Within RPBE//rev-vdW-DF2, *CH₃OH → *CH₃O + *H on Ru(101̄5) predosed with oxygen to 8.9 atoms nm⁻² (A = 1.35 nm²) (remark: the layer rearranges into a higher form than its reference, and a lower one may exist; the search may have missed a lower arrangement of the layer; any barrier to entering the layer is left out) is found to have an E_TS relative to the gas-phase reactant of 1.06 eV.